DFT results

Within HSE12, MnFe₂S₄ in C2/m (remark: doubtful: the cells may be in different spin or electronic states, so their differences needn't come from the stated change) is found to have a magnetization M of 0.75 μB per atom. Within LAK, ordered Mg₀.₂₅Zn₀.₂₅Cd₀.₅Te₀.₅Se₀.₅ in Cm is found to have a conduction-band effective mass of 0.15 mₑ.